{"compound": "1T-VTe2", "space_group": "P-3m1", "system": "+2% uniaxial strain along [0001]", "method": "PBE+rVV10L", "net spin moment [Bohr magnetons per atom]": 0.23}
{"compound": "titanium disilicide", "space_group": "Fm3̄m", "method": "PBEsol", "net spin moment [Bohr magnetons per atom]": 0.06}
{"compound": "TiVO4", "space_group": "P21/m", "system": "-4.5% biaxial strain in the (100) plane", "method": "PBE+U", "net spin moment [Bohr magnetons per atom]": 0.17}
{"compound": "manganese dibromide", "system": "two-dimensional structure, using the FeBr₂ cell parameters", "method": "revPBE", "net spin moment [Bohr magnetons per atom]": 1.67}
{"compound": "manganese aluminium boride MAB phase", "system": "under uniaxial strain of -2.4% in the [100] direction, other dimensions fixed", "method": "PBE", "net spin moment [Bohr magnetons per atom]": 0.16}
{"compound": "CoBr2", "system": "sheet, +1.6% uniaxial strain along a shortest lattice vector", "method": "WC", "net spin moment [Bohr magnetons per atom]": 0.98}
{"compound": "MgGdFe₄", "space_group": "F4̄3m", "method": "PBEsol", "remark": "not the ground state", "net spin moment [Bohr magnetons per atom]": 2.40}
{"compound": "MoZr₂Se₆", "space_group": "C2/m", "method": "r2SCAN", "remark": "not the ground state", "net spin moment [Bohr magnetons per atom]": 0.23}
{"compound": "Cu2FeGeS4", "space_group": "Fmm2", "method": "PBE", "net spin moment [Bohr magnetons per atom]": 0.00}
{"compound": "Mn2O3", "space_group": "Cmcm", "method": "PBEsol", "net spin moment [Bohr magnetons per atom]": 1.51}
{"compound": "CdTiH₃F₃", "space_group": "Pmmm", "system": "under uniaxial strain of +2.4% in the [010] direction, other dimensions fixed", "method": "revPBE", "net spin moment [Bohr magnetons per atom]": 0.05}
{"compound": "Lu₂MnS₄ thiospinel", "system": "[110] axis strained uniaxially by +1.5%", "method": "PBEsol", "net spin moment [Bohr magnetons per atom]": 0.71}